{"compound": "CO2-III", "method": "rVV10", "E − E(P42/mnm) [meV per atom]": 0.60}